LiNiO$_{2}$ (P2$_{1}$/c, #14)
functional: PBEsol+U
static dielectric constant κ: 21.1

NaCuSe (P6$_{3}$/mmc, #194)
functional: HSE06+D3
static dielectric constant κ: 10.4